Calculated properties

crystal; symmetry; case; functional; remark; result
α-alumina; -; Sr_Al, net charge -1, off-centre Sr in the optimised geometry; PBEsol (partly with r²SCAN force constants) + T-matrix; "not checked against measurements; the defect's scattering is probably a little low; a weak resonance can come from the cell's size"; frequency of resonant phonon scattering 3.6 THz
amorphous SiOCN with 11% H (modelled as Si40O40N18C10H14); -; one CO2 molecule, at one cell's lowest site, centred 2.66 Å from the nearest atom of the undisturbed glass, closest contact O to H 2.09 Å; rev-vdW-DF2 on r²SCAN+rVV10 geometries; "not checked against measurements; the glass is a bond-switching model; for the intact gas, which may also react with the glass"; solution energy E_sol (gas-phase reference, negative = bound) -0.40 eV
W (110), bare; -; reaction MoCl5 → MoCl4* + Cl*, slab cell with a surface area of 1.13 nm²; optB88-vdW//r²SCAN+rVV10; r2SCAN+rVV10 missed its lab check on barriers; ΔETS (vs. separated reactants) -5.99 eV
Zr5SiSb3; P63/mcm; r2SCAN structure; GGA-PBEsol; -; "ballistic-limit conductance per cross-sectional area, current crossing the (0001) plane 0.312 ×10¹⁵ S/m²; ballistic-limit conductance per cross-sectional area, current crossing the (10-10) plane 0.226 ×10¹⁵ S/m²; ballistic-limit conductance per cross-sectional area, current crossing the (11-20) plane 0.226 ×10¹⁵ S/m²; ballistic-limit conductance per cross-sectional area, current crossing the (10-11) plane 0.278 ×10¹⁵ S/m²"